Simulation summary

| Formula | Case | Method | Remark | Energy required to break up into separate 4- and 2-atom clusters on the surface [eV] |
|---|---|---|---|---|
| a 6-atom Fe cluster on bare GaAs(110) | lowest form found, unreacted with the surface | rev-vdW-DF2 | the same calculation in r2SCAN+rVV10 missed its lab check; includes a change of depth between the clusters; a larger cell may hold a lower, longer shape; rests on an intact structure that is metastable against reacting with the surface | 0.56 |
| a 6-atom Mn cluster on bare RuAl(110) | lowest form found, unreacted with the surface | RPBE | the same calculation in r2SCAN+rVV10 missed its lab check; a larger cell may hold a lower, longer shape | 0.42 |